Relaxed structures from a DFT study of N2H4 adsorbed on Mo(110) precovered with 1.1 PhMe per nm²

They can include metastable forms and reference structures, such as a clean host or a free molecule. Learned potentials proposed many of the starting structures, and made any amorphous part.

A slab (C14H20Mo100N2), relaxed in rev-vdW-DF2 with the first 50 atoms held:
136
Lattice="13.6343 0 0 -4.5448 12.8545 0 0 0 25" pbc="T T F"
Mo 0 0 6
Mo 2.727 0 6
Mo 5.454 0 6
Mo 8.181 0 6
Mo 10.907 0 6
Mo -0.909 2.571 6
Mo 1.818 2.571 6
Mo 4.545 2.571 6
Mo 7.272 2.571 6
Mo 9.998 2.571 6
Mo -1.818 5.142 6
Mo 0.909 5.142 6
Mo 3.636 5.142 6
Mo 6.363 5.142 6
Mo 9.089 5.142 6
Mo -2.727 7.713 6
Mo 0 7.713 6
Mo 2.727 7.713 6
Mo 5.454 7.713 6
Mo 8.181 7.713 6
Mo -3.636 10.284 6
Mo -0.909 10.284 6
Mo 1.818 10.284 6
Mo 4.545 10.284 6
Mo 7.272 10.284 6
Mo 0.909 1.286 8.226
Mo 3.636 1.286 8.226
Mo 6.363 1.286 8.226
Mo 9.089 1.286 8.226
Mo 11.816 1.286 8.226
Mo 0 3.856 8.226
Mo 2.727 3.856 8.226
Mo 5.454 3.856 8.226
Mo 8.181 3.856 8.226
Mo 10.907 3.856 8.226
Mo -0.909 6.427 8.226
Mo 1.818 6.427 8.226
Mo 4.545 6.427 8.226
Mo 7.272 6.427 8.226
Mo 9.999 6.427 8.226
Mo -1.818 8.998 8.226
Mo 0.909 8.998 8.226
Mo 3.636 8.998 8.226
Mo 6.363 8.998 8.226
Mo 9.089 8.998 8.226
Mo -2.727 11.569 8.226
Mo 0 11.569 8.226
Mo 2.727 11.569 8.226
Mo 5.454 11.569 8.226
Mo 8.181 11.569 8.226
Mo 5.444 -0.001 10.435
Mo 13.612 0.002 10.442
Mo -0.906 2.564 10.437
Mo 4.551 2.57 10.446
Mo 0.913 5.144 10.431
Mo 6.369 5.135 10.443
Mo 9.085 5.144 10.448
Mo 2.725 7.715 10.436
Mo 10.899 7.718 10.45
Mo -3.633 10.284 10.441
Mo 1.835 10.279 10.444
Mo 4.548 10.282 10.438
Mo 2.705 0.012 10.452
Mo 10.891 0.004 10.465
Mo 1.814 2.594 10.457
Mo 7.286 2.566 10.454
Mo 10.014 2.571 10.469
Mo -1.81 5.141 10.477
Mo 3.632 5.143 10.475
Mo 0.003 7.692 10.455
Mo 5.446 7.715 10.469
Mo 8.178 7.712 10.452
Mo -0.894 10.27 10.456
Mo 7.261 10.29 10.476
Mo 3.645 12.848 10.478
Mo 2.66 11.551 12.547
Mo 3.669 1.26 12.588
Mo 6.323 1.28 12.587
Mo 2.76 3.816 12.588
Mo 5.465 3.85 12.608
Mo 8.181 3.84 12.605
Mo 10.876 3.916 12.613
Mo 4.604 6.378 12.608
Mo 7.275 6.429 12.605
Mo 9.985 6.432 12.605
Mo -0.938 6.478 12.582
Mo -1.856 9.013 12.588
Mo 6.38 9.001 12.595
Mo 9.088 8.993 12.61
Mo -2.719 11.551 12.581
Mo -0.024 11.58 12.585
Mo 8.211 11.562 12.576
Mo 0.945 1.259 12.731
Mo 9.041 1.286 12.663
Mo 11.862 1.303 12.688
Mo 0.006 3.862 12.654
Mo 1.818 6.446 12.655
Mo 0.881 9.019 12.743
Mo 3.617 8.978 12.675
Mo 5.462 11.546 12.655
C 12.187 3.173 14.592
C 3.38 7.21 14.604
C 1.014 2.944 14.725
C 13.217 0.922 14.834
C 12.02 1.735 14.844
C -0.149 3.793 14.83
C 2.08 6.586 14.835
C 0.92 7.44 14.788
C 2.365 9.457 14.823
H 7.993 0.336 14.901
N 9.002 0.559 14.862
C 0.929 1.483 14.898
H 11.312 3.802 14.878
H 4.259 6.58 14.872
C 3.546 8.638 14.857
C 1.011 8.9 14.915
N 5.188 12.148 14.866
H 1.98 3.377 15.038
H -0.036 7.013 15.127
H 6.166 12.365 15.094
H 2.452 10.498 15.168
H 8.589 12.751 15.219
H -0.082 4.768 15.317
H 2.026 5.619 15.338
H 4.458 8.993 15.341
H 2.977 1.152 15.525
H 11.207 1.444 15.516
H -1.02 9.247 15.591
H 0.009 10.695 15.606
H 4.817 11.502 15.577
H -2.603 12.567 15.634
H 9.252 1.149 15.67
C 1.958 0.806 15.772
C 0.003 9.607 15.792
H 1.772 1.026 16.841
H 0.226 9.436 16.863

A slab (C14H20Mo100N2), relaxed in rev-vdW-DF2 with the first 50 atoms held:
136
Lattice="13.6343 0 0 -4.5448 12.8545 0 0 0 25" pbc="T T F"
Mo 0 0 6
Mo 2.727 0 6
Mo 5.454 0 6
Mo 8.181 0 6
Mo 10.907 0 6
Mo -0.909 2.571 6
Mo 1.818 2.571 6
Mo 4.545 2.571 6
Mo 7.272 2.571 6
Mo 9.998 2.571 6
Mo -1.818 5.142 6
Mo 0.909 5.142 6
Mo 3.636 5.142 6
Mo 6.363 5.142 6
Mo 9.089 5.142 6
Mo -2.727 7.713 6
Mo 0 7.713 6
Mo 2.727 7.713 6
Mo 5.454 7.713 6
Mo 8.181 7.713 6
Mo -3.636 10.284 6
Mo -0.909 10.284 6
Mo 1.818 10.284 6
Mo 4.545 10.284 6
Mo 7.272 10.284 6
Mo 0.909 1.286 8.226
Mo 3.636 1.286 8.226
Mo 6.363 1.286 8.226
Mo 9.089 1.286 8.226
Mo 11.816 1.286 8.226
Mo 0 3.856 8.226
Mo 2.727 3.856 8.226
Mo 5.454 3.856 8.226
Mo 8.181 3.856 8.226
Mo 10.907 3.856 8.226
Mo -0.909 6.427 8.226
Mo 1.818 6.427 8.226
Mo 4.545 6.427 8.226
Mo 7.272 6.427 8.226
Mo 9.999 6.427 8.226
Mo -1.818 8.998 8.226
Mo 0.909 8.998 8.226
Mo 3.636 8.998 8.226
Mo 6.363 8.998 8.226
Mo 9.089 8.998 8.226
Mo -2.727 11.569 8.226
Mo 0 11.569 8.226
Mo 2.727 11.569 8.226
Mo 5.454 11.569 8.226
Mo 8.181 11.569 8.226
Mo -0.909 2.569 10.438
Mo 0.908 5.14 10.432
Mo 6.366 5.136 10.441
Mo 9.086 5.137 10.436
Mo 2.726 7.716 10.437
Mo -3.629 10.297 10.436
Mo 4.551 10.296 10.444
Mo 6.357 12.842 10.446
Mo 0.904 12.853 10.446
Mo 2.705 0.013 10.46
Mo 8.176 0.004 10.471
Mo 13.615 0.004 10.45
Mo 1.811 2.591 10.457
Mo 4.549 2.564 10.45
Mo 7.275 2.572 10.456
Mo 10.007 2.564 10.471
Mo -1.82 5.147 10.479
Mo 3.625 5.14 10.476
Mo 0.007 7.692 10.451
Mo 5.442 7.717 10.461
Mo 8.192 7.707 10.461
Mo 10.889 7.723 10.462
Mo -0.888 10.272 10.456
Mo 1.839 10.282 10.452
Mo 7.288 10.274 10.471
Mo 3.669 1.268 12.587
Mo 6.36 1.289 12.614
Mo 9.073 1.287 12.59
Mo 2.756 3.817 12.584
Mo 5.46 3.846 12.607
Mo 8.169 3.841 12.601
Mo 10.849 3.907 12.617
Mo 4.595 6.383 12.612
Mo 7.239 6.407 12.565
Mo -0.923 6.479 12.575
Mo -1.822 9.033 12.557
Mo 6.36 8.985 12.576
Mo 8.205 11.549 12.587
Mo -2.711 11.564 12.582
Mo -0.006 11.59 12.582
Mo 2.708 11.579 12.59
Mo 5.454 11.566 12.575
Mo 0.93 1.263 12.743
Mo 11.828 1.288 12.681
Mo 0 3.836 12.659
Mo 1.817 6.445 12.658
Mo 10.007 6.41 12.689
Mo 0.891 9.019 12.747
Mo 3.622 8.991 12.684
Mo 9.069 9.012 12.687
C 12.074 3.072 14.613
C 3.402 7.224 14.618
C 13.079 0.821 14.832
C 0.898 2.835 14.795
C -0.258 3.693 14.84
C 2.104 6.592 14.84
C 0.943 7.441 14.794
C 2.377 9.469 14.835
C 0.799 1.375 14.918
C 11.904 1.646 14.864
H 11.193 3.703 14.875
H 4.285 6.597 14.879
N 9.815 7.047 14.887
N 9.139 8.347 14.883
C 3.556 8.65 14.87
C 1.025 8.903 14.92
H 8.131 8.166 15.024
H 1.856 3.259 15.131
H -0.011 7.004 15.129
H 10.808 7.223 15.097
H 2.475 10.507 15.181
H 8.427 12.638 15.176
H 10.989 1.276 15.33
H -0.195 4.666 15.333
H 2.053 5.619 15.333
H 4.472 9.033 15.325
H 2.833 1.018 15.587
H 9.411 6.415 15.592
H 9.494 8.96 15.631
H -1.003 9.253 15.592
H 0.029 10.693 15.634
H -2.743 12.428 15.589
C 1.809 0.659 15.786
C 0.021 9.604 15.807
H 1.588 0.819 16.86
H 0.241 9.418 16.877

A slab (C14H20Mo100N2), relaxed in rev-vdW-DF2 with the first 50 atoms held:
136
Lattice="13.6343 0 0 -4.5448 12.8545 0 0 0 25" pbc="T T F"
Mo 0 0 6
Mo 2.727 0 6
Mo 5.454 0 6
Mo 8.181 0 6
Mo 10.907 0 6
Mo -0.909 2.571 6
Mo 1.818 2.571 6
Mo 4.545 2.571 6
Mo 7.272 2.571 6
Mo 9.998 2.571 6
Mo -1.818 5.142 6
Mo 0.909 5.142 6
Mo 3.636 5.142 6
Mo 6.363 5.142 6
Mo 9.089 5.142 6
Mo -2.727 7.713 6
Mo 0 7.713 6
Mo 2.727 7.713 6
Mo 5.454 7.713 6
Mo 8.181 7.713 6
Mo -3.636 10.284 6
Mo -0.909 10.284 6
Mo 1.818 10.284 6
Mo 4.545 10.284 6
Mo 7.272 10.284 6
Mo 0.909 1.286 8.226
Mo 3.636 1.286 8.226
Mo 6.363 1.286 8.226
Mo 9.089 1.286 8.226
Mo 11.816 1.286 8.226
Mo 0 3.856 8.226
Mo 2.727 3.856 8.226
Mo 5.454 3.856 8.226
Mo 8.181 3.856 8.226
Mo 10.907 3.856 8.226
Mo -0.909 6.427 8.226
Mo 1.818 6.427 8.226
Mo 4.545 6.427 8.226
Mo 7.272 6.427 8.226
Mo 9.999 6.427 8.226
Mo -1.818 8.998 8.226
Mo 0.909 8.998 8.226
Mo 3.636 8.998 8.226
Mo 6.363 8.998 8.226
Mo 9.089 8.998 8.226
Mo -2.727 11.569 8.226
Mo 0 11.569 8.226
Mo 2.727 11.569 8.226
Mo 5.454 11.569 8.226
Mo 8.181 11.569 8.226
Mo 8.192 0.001 10.443
Mo 1.81 2.575 10.442
Mo 10.004 2.575 10.444
Mo 6.358 5.135 10.45
Mo 9.085 5.131 10.439
Mo 3.634 5.15 10.443
Mo -3.631 10.293 10.439
Mo -0.905 10.292 10.449
Mo 1.82 10.276 10.441
Mo 9.084 12.851 10.441
Mo 2.717 0.01 10.462
Mo 10.899 0.019 10.468
Mo -0.902 2.55 10.467
Mo 4.528 2.577 10.453
Mo 7.28 2.563 10.462
Mo -1.817 5.134 10.47
Mo 0.922 5.139 10.457
Mo 0 7.714 10.45
Mo 2.728 7.712 10.473
Mo 5.454 7.712 10.45
Mo 8.198 7.705 10.461
Mo 10.891 7.72 10.462
Mo 4.529 10.286 10.458
Mo 7.27 10.292 10.47
Mo 0.929 12.849 10.454
Mo 3.682 1.249 12.602
Mo 6.313 1.321 12.605
Mo 11.816 1.286 12.583
Mo 5.467 3.864 12.583
Mo 8.175 3.864 12.59
Mo 10.873 3.887 12.575
Mo 1.809 6.439 12.594
Mo 4.551 6.423 12.588
Mo 7.253 6.409 12.565
Mo -0.91 6.471 12.579
Mo -1.8 9.015 12.564
Mo 0.906 8.999 12.581
Mo 3.648 8.985 12.601
Mo 6.367 8.957 12.578
Mo 8.212 11.542 12.569
Mo -2.72 11.558 12.591
Mo -0.016 11.563 12.583
Mo 0.92 1.294 12.694
Mo 9.088 1.271 12.69
Mo -0.04 3.878 12.739
Mo 2.711 3.86 12.68
Mo 10.01 6.417 12.688
Mo 9.078 9.006 12.687
Mo 5.493 11.545 12.737
Mo 2.731 11.573 12.688
C 7.453 0.42 14.589
C 2.495 2.079 14.592
C 0.056 2.293 14.841
C 3.919 11.038 14.814
C 9.897 0.222 14.917
H 6.568 1.05 14.852
C 8.741 1.058 14.877
C 1.208 1.422 14.874
H 3.385 1.457 14.854
C 2.668 3.507 14.869
C 0.174 3.74 14.93
C 1.498 4.328 14.884
N 9.891 7.069 14.883
N 9.193 8.357 14.883
C 5.243 11.636 14.931
C 2.718 11.841 14.866
H 10.889 7.262 15.061
H 8.195 8.163 15.057
H 3.832 9.995 15.149
H 12.741 1.87 15.193
H 1.594 5.368 15.216
H 10.838 0.652 15.274
H 8.769 2.05 15.333
H 3.595 3.873 15.313
H -0.636 4.304 15.397
H 6.043 11.053 15.394
H 0.616 11.894 15.394
H -2.58 12.319 15.413
H 9.517 6.438 15.605
H 9.564 8.984 15.611
H 1.391 10.306 15.622
H -4.337 12.517 15.637
C 1.179 0.177 15.725
C 1.55 11.393 15.709
H 1.35 0.425 16.791
H 1.721 11.637 16.776

A slab (C14H20Mo100N2), relaxed in rev-vdW-DF2 with the first 50 atoms held:
136
Lattice="13.6343 0 0 -4.5448 12.8545 0 0 0 25" pbc="T T F"
Mo 0 0 6
Mo 2.727 0 6
Mo 5.454 0 6
Mo 8.181 0 6
Mo 10.907 0 6
Mo -0.909 2.571 6
Mo 1.818 2.571 6
Mo 4.545 2.571 6
Mo 7.272 2.571 6
Mo 9.998 2.571 6
Mo -1.818 5.142 6
Mo 0.909 5.142 6
Mo 3.636 5.142 6
Mo 6.363 5.142 6
Mo 9.089 5.142 6
Mo -2.727 7.713 6
Mo 0 7.713 6
Mo 2.727 7.713 6
Mo 5.454 7.713 6
Mo 8.181 7.713 6
Mo -3.636 10.284 6
Mo -0.909 10.284 6
Mo 1.818 10.284 6
Mo 4.545 10.284 6
Mo 7.272 10.284 6
Mo 0.909 1.286 8.226
Mo 3.636 1.286 8.226
Mo 6.363 1.286 8.226
Mo 9.089 1.286 8.226
Mo 11.816 1.286 8.226
Mo 0 3.856 8.226
Mo 2.727 3.856 8.226
Mo 5.454 3.856 8.226
Mo 8.181 3.856 8.226
Mo 10.907 3.856 8.226
Mo -0.909 6.427 8.226
Mo 1.818 6.427 8.226
Mo 4.545 6.427 8.226
Mo 7.272 6.427 8.226
Mo 9.999 6.427 8.226
Mo -1.818 8.998 8.226
Mo 0.909 8.998 8.226
Mo 3.636 8.998 8.226
Mo 6.363 8.998 8.226
Mo 9.089 8.998 8.226
Mo -2.727 11.569 8.226
Mo 0 11.569 8.226
Mo 2.727 11.569 8.226
Mo 5.454 11.569 8.226
Mo 8.181 11.569 8.226
Mo -0.908 2.571 10.44
Mo 4.549 2.565 10.448
Mo 0.908 5.141 10.432
Mo 6.366 5.137 10.44
Mo 9.087 5.138 10.435
Mo 2.725 7.716 10.437
Mo -3.629 10.297 10.434
Mo 4.552 10.296 10.445
Mo 6.357 12.842 10.446
Mo 0.904 12.853 10.447
Mo 2.708 0.011 10.458
Mo 8.175 0.005 10.472
Mo 13.616 0.006 10.455
Mo 1.811 2.589 10.46
Mo 7.275 2.572 10.455
Mo 10.009 2.562 10.473
Mo -1.819 5.147 10.48
Mo 3.623 5.14 10.476
Mo 0.007 7.692 10.453
Mo 5.442 7.717 10.461
Mo 8.192 7.707 10.46
Mo 10.889 7.723 10.461
Mo -0.887 10.271 10.456
Mo 1.839 10.283 10.453
Mo 7.29 10.275 10.47
Mo 3.67 1.273 12.587
Mo 6.359 1.29 12.613
Mo 9.072 1.288 12.593
Mo 2.756 3.821 12.582
Mo 5.46 3.848 12.605
Mo 8.167 3.844 12.599
Mo 10.844 3.906 12.614
Mo 4.594 6.383 12.612
Mo 7.239 6.408 12.565
Mo -0.924 6.477 12.576
Mo -1.822 9.034 12.557
Mo 6.362 8.983 12.576
Mo 8.206 11.546 12.59
Mo -2.711 11.564 12.58
Mo -0.008 11.593 12.584
Mo 2.707 11.579 12.59
Mo 5.458 11.563 12.57
Mo 0.937 1.261 12.736
Mo 11.824 1.293 12.694
Mo 0.005 3.835 12.661
Mo 1.816 6.446 12.662
Mo 10.005 6.411 12.688
Mo 0.89 9.019 12.748
Mo 3.624 8.992 12.683
Mo 9.071 9.011 12.686
C 12.038 3.029 14.579
C 3.401 7.222 14.617
C 13.05 0.8 14.831
C -0.305 3.674 14.847
H 11.152 3.657 14.844
C 2.102 6.595 14.843
C 0.944 7.447 14.798
C 2.384 9.471 14.834
C 0.743 1.393 14.923
C 11.847 1.599 14.871
C 0.856 2.838 14.866
H 4.284 6.593 14.878
N 9.813 7.045 14.885
N 9.14 8.347 14.882
C 3.561 8.648 14.869
C 1.031 8.909 14.921
H 8.132 8.169 15.024
H -0.011 7.015 15.134
H 10.805 7.217 15.101
H 1.808 3.267 15.204
H 2.486 10.509 15.179
H 8.419 12.614 15.174
H -0.277 4.655 15.328
H 2.048 5.623 15.339
H 4.478 9.027 15.324
H 1.545 0.823 15.395
H 9.747 1.659 15.41
H 10.521 0.072 15.643
H 9.401 6.412 15.586
H 9.497 8.958 15.63
H -0.995 9.267 15.596
H 0.041 10.704 15.632
C 10.681 1.159 15.722
C 0.031 9.616 15.808
H 10.859 1.407 16.787
H 0.253 9.432 16.878

A slab (C14H20Mo100N2), relaxed in rev-vdW-DF2 with the first 50 atoms held:
136
Lattice="13.6343 0 0 -4.5448 12.8545 0 0 0 25" pbc="T T F"
Mo 0 0 6
Mo 2.727 0 6
Mo 5.454 0 6
Mo 8.181 0 6
Mo 10.907 0 6
Mo -0.909 2.571 6
Mo 1.818 2.571 6
Mo 4.545 2.571 6
Mo 7.272 2.571 6
Mo 9.998 2.571 6
Mo -1.818 5.142 6
Mo 0.909 5.142 6
Mo 3.636 5.142 6
Mo 6.363 5.142 6
Mo 9.089 5.142 6
Mo -2.727 7.713 6
Mo 0 7.713 6
Mo 2.727 7.713 6
Mo 5.454 7.713 6
Mo 8.181 7.713 6
Mo -3.636 10.284 6
Mo -0.909 10.284 6
Mo 1.818 10.284 6
Mo 4.545 10.284 6
Mo 7.272 10.284 6
Mo 0.909 1.286 8.226
Mo 3.636 1.286 8.226
Mo 6.363 1.286 8.226
Mo 9.089 1.286 8.226
Mo 11.816 1.286 8.226
Mo 0 3.856 8.226
Mo 2.727 3.856 8.226
Mo 5.454 3.856 8.226
Mo 8.181 3.856 8.226
Mo 10.907 3.856 8.226
Mo -0.909 6.427 8.226
Mo 1.818 6.427 8.226
Mo 4.545 6.427 8.226
Mo 7.272 6.427 8.226
Mo 9.999 6.427 8.226
Mo -1.818 8.998 8.226
Mo 0.909 8.998 8.226
Mo 3.636 8.998 8.226
Mo 6.363 8.998 8.226
Mo 9.089 8.998 8.226
Mo -2.727 11.569 8.226
Mo 0 11.569 8.226
Mo 2.727 11.569 8.226
Mo 5.454 11.569 8.226
Mo 8.181 11.569 8.226
Mo 1.818 2.559 10.449
Mo 4.53 2.58 10.445
Mo 10.005 2.579 10.445
Mo 9.079 5.136 10.445
Mo 5.458 7.719 10.445
Mo 8.195 7.701 10.449
Mo 10.904 7.718 10.44
Mo -3.619 10.277 10.449
Mo -0.904 10.293 10.446
Mo 1.813 10.272 10.45
Mo 3.637 12.848 10.443
Mo 9.088 12.849 10.449
Mo 10.892 0.011 10.451
Mo 7.278 2.564 10.468
Mo 12.725 2.56 10.454
Mo 0.927 5.131 10.454
Mo 3.624 5.148 10.463
Mo 6.364 5.148 10.453
Mo 11.81 5.147 10.466
Mo 0.002 7.713 10.475
Mo 2.732 7.721 10.461
Mo 4.528 10.29 10.452
Mo 7.273 10.285 10.468
Mo -1.825 12.853 10.461
Mo 0.913 12.852 10.471
Mo 0.906 1.287 12.606
Mo 3.621 1.299 12.61
Mo 6.297 1.343 12.61
Mo 11.831 1.266 12.594
Mo -0.03 3.82 12.556
Mo 10.9 3.845 12.568
Mo 5.458 3.875 12.601
Mo 8.178 3.873 12.579
Mo -0.851 6.367 12.615
Mo 4.587 6.443 12.554
Mo 7.267 6.44 12.594
Mo 0.925 8.995 12.586
Mo 3.657 8.993 12.594
Mo 6.351 8.988 12.565
Mo -2.74 11.584 12.591
Mo -0.007 11.573 12.569
Mo 8.193 11.585 12.562
Mo 9.082 1.277 12.688
Mo 2.774 3.829 12.677
Mo 10 6.444 12.685
Mo 1.78 6.45 12.689
Mo -1.825 8.992 12.684
Mo 2.741 11.573 12.68
Mo 9.069 9.018 12.75
Mo 5.47 11.548 12.754
C 7.518 0.555 14.585
C -2.038 7.226 14.58
C 9.959 0.332 14.838
H 6.632 1.185 14.846
H -1.157 6.585 14.838
C -3.037 9.465 14.837
C 8.809 1.204 14.868
N 2.366 4.389 14.854
N 2.264 5.851 14.858
C 10.309 6.594 14.874
C 9.149 7.43 14.891
C -1.836 8.661 14.857
C 9.27 8.875 14.935
C 3.959 11.159 14.906
C 5.285 11.739 14.941
C 2.791 11.981 14.865
H 3.213 6.22 15.029
H 1.43 4.013 15.066
H 10.914 0.757 15.176
H 8.2 6.998 15.229
H 3.858 10.123 15.248
H -2.944 10.504 15.184
H 10.274 5.6 15.325
H 1.864 11.633 15.324
H 8.075 3.189 15.353
H 0.273 8.62 15.37
H 8.473 9.453 15.408
H 6.093 11.172 15.409
H 9.83 2.959 15.61
H 3.035 4.055 15.563
H 1.64 6.176 15.612
C 8.846 2.469 15.689
C -0.669 9.094 15.71
H -0.528 10.185 15.659
H 8.654 2.25 16.758
H -0.829 8.814 16.771
